Computed values

crystal & symmetry & system & theory & remark & result & experiment \\
\hline
W2ZrMoS8 & P3m1 & on the lattice of W2TiMoS8 & LDA & - & density of electronic states g(E) within roughly 0.4 eV on either side of the Fermi level 0.140 states/eV per atom & - \\
MgTaN$_{2}$ & I4$_{1}$/amd & - & GGA-PBEsol & - & calculated E$_{g}$ 0.00 eV & - \\
MgV2S6 & C2/m & - & GGA-PBEsol & - & lowest Γ-point phonon frequency excluding acoustic modes (imaginary reported as negative) 77.54 cm^-1 & - \\
LiCd$_{2}$GaTe$_{4}$ & I$\bar{4}$2m & - & r²SCAN & - & cell volume per atom 32.7 Å³/atom & - \\
W$_{3}$S$_{2}$Se$_{4}$ & P3m1 & - & r²SCAN+rVV10 & - & formation energy from the elements -0.45 eV atom⁻¹ & - \\
S & P3221 & - & HSE06+D3 & - & a-axis length 8.021 angstrom; unit-cell parameter c 4.322 angstrom; crystallographic density D$_{x}$ 1.990 g/cm^3; ⟨d$_{NN}$⟩ 2.041 angstrom; minimum first-shell coordination distance d$_{min}$ of S 2.039 angstrom; longest S bond length in the first coordination shell 2.045 angstrom & S (octahedral (orthorhombic), Fddd): density = 2.07 g/cm³ (273 K) \\
YScIn$_{2}$N$_{4}$ & P4mm & -3% uniaxial strain along [001] & GGA-PBEsol & - & energy difference ΔE with respect to the unstrained lattice 9.152 meV per atom; applied uniaxial stress (σ > 0 for tension) -8.026 GPa & - \\
In$_{2}$SnPb & I$\bar{4}$m2 & -1% uniaxial strain along [010] & PET-OMAD-S (machine-learned potential) & doubtful: it relaxed to a cell whose proportions differ from the given one's by over 8% & cell volume per atom 27.0 Å³/atom & - \\
ordered Sn$_{0.1}$Si$_{0.9}$ & I$\bar{4}$ & - & LDA & - & formation energy from the elements 0.04 eV atom⁻¹ & - \\
Ti$_{2}$ZnSn & C2/m & - & r²SCAN & - & density of electronic states g(E) within roughly 0.4 eV on either side of the Fermi level 0.709 states/eV per atom & - \\
MnV$_{2}$S$_{4}$ & P$\bar{1}$ & on the lattice of MnCr2S4 & HSE06 & - & net magnetic moment μ 0.00 μ_B/atom & - \\
MnNi$_{5}$ & Cmmm & +1.12% shear strain between [100] and [010] & HSE06 & - & calculated E$_{g}$ 0.00 eV & - \\
ordered Mg$_{0.5}$Zn$_{0.5}$O & P4/nmm & at 3 GPa & r²SCAN & - & (V − V$_{0}$)/V$_{0}$ -1.581 % & - \\
Ta$_{2}$AuAl & Cmm2 & - & HSE06 & doubtful: it includes the strain energy of another functional's geometry & formation energy from the elements -0.21 eV atom⁻¹ & - \\
delafossite YCuO$_{2}$ & R$\bar{3}$m & +1% uniaxial strain along [11-20] & HSE06 & - & calculated E$_{g}$ 3.88 eV & unstrained YCuO2 (phase not stated): optical gap = 3.5 eV \\
ZrPdNiGe & F$\bar{4}$3m & - & SevenNet-0 (machine-learned potential) & doubtful: the cell is unstable against strain in DFT & C11 117.7 GPa; C12 148.9 GPa; C44 -219.3 GPa & - \\
Zn$_{2}$HfO$_{4}$ & Cmmm & - & MACE-MPA-0 (machine-learned potential) & - & cell volume per atom 12.3 Å³/atom & - \\
Li3BrCl2 & Imm2 & - & PET-OMat-S+D3(BJ) (machine-learned potential) & - & cell volume per atom 20.9 Å³/atom & - \\
CsTl$_{2}$InCl$_{6}$ & R3 & - & PET-OMat-S (machine-learned potential) & - & G$_{H}$ 3.74 GPa; VRH Young's modulus 10.30 GPa; C11 21.10 GPa; C12 15.67 GPa; C13 10.52 GPa; C33 15.11 GPa & - \\
GaIn$_{4}$P$_{2}$As$_{3}$ & Imm2 & - & evGW@r²SCAN & - & calculated minimum direct band gap 0.885 eV & - \\
BaMgAu$_{2}$In$_{2}$ & P$\bar{3}$m1 & - & HSE06 & - & C33 75.48 GPa; C44 17.24 GPa; polycrystalline Poisson's ratio ν (Hill average) 0.351; aggregate compressional wave velocity V$_{P}$ 3.040 km/s; speed of sound (shear waves, polycrystal) 1.458 km/s; elastic Debye temperature θ$_{D}$ 164.4 K & - \\
Rh3In & Pm-3m & on the lattice of Pt3In & GGA-PBEsol & - & density of electronic states g(E) within roughly 0.2 eV on either side of the Fermi level 1.291 states/eV per atom; mean magnitude of the group velocity on the Fermi surface 2.697 10⁵ m/s; direction-averaged ω$_{p}$ 4.632 eV; direction-averaged resistivity scaling figure of merit (ρ$_{0λ}$) 8.321 10⁻¹⁶ Ω m² & - \\
CsErTe2 & R-3m & - & PBEsol+SOC & not the ground state & largest atomic spin magnetic moment 2.456 μ_B & - \\
Y$_{2}$Ir$_{3}$Ga & R$\bar{3}$m & - & LDA & doubtful: it includes the strain energy of another functional's geometry & formation energy from the elements -0.85 eV atom⁻¹ & - \\
LaGaSi & I4$_{1}$md & - & GGA-PBEsol & without LO-TO splitting & highest optical phonon frequency at Γ 358 cm^-1 & - \\
Lu3AuO6 & P-1 & on the lattice of Lu3CuO6 & HSE06 & without LO-TO splitting & highest optical phonon frequency at Γ 727 cm^-1 & - \\
TiTaNb$_{2}$ & F$\bar{4}$3m & on the lattice of TiTaW2 & vdW-DF3-opt2 & - & density of electronic states g(E) within roughly 0.2 eV on either side of the Fermi level 1.663 states/eV per atom; mean magnitude of the group velocity on the Fermi surface 4.414 10⁵ m/s & - \\
VMoNbS$_{6}$ & Cm & +2% biaxial strain in the (001) plane & r²SCAN & - & density of electronic states g(E) within roughly 0.2 eV on either side of the Fermi level 0.420 states/eV per atom & - \\
ordered Sc$_{0.75}$Al$_{0.25}$N & R$\bar{3}$m & +1% biaxial strain in the (0001) plane & PBEsol on HSE06 bands with spin–orbit coupling & - & orientation-averaged electron mobility at 300 K 654.3 cm²/(V s); average electron mobility in the strained plane at 300 K 672.4 cm²/(V s); electron mobility perpendicular to the strained plane at 300 K 618.2 cm²/(V s); p-type carrier mobility at 300 K (orientational average) 416.2 cm²/(V s); average hole mobility in the strained plane at 300 K 302.9 cm²/(V s); μ$_{h}$ (300 K, perpendicular to the strained plane) 642.8 cm²/(V s) & - \\
Si$_{2}$Sb$_{2}$TeSe$_{5}$ & P1 & - & r²SCAN+D3(BJ) & - & lowest Γ-point phonon frequency excluding acoustic modes (imaginary reported as negative) 39.53 cm^-1 & - \\
wurtzite MgSe & P63mc & - & BEEF-vdW & - & calculated E$_{g}$ 2.70 eV & MgSe (zincblende, F-43m): band gap = 4.0 eV \\
Mg$_{5}$ZnSe$_{2}$Te$_{4}$ & P3m1 & - & r²SCAN0 & - & cell volume per atom 29.9 Å³/atom & - \\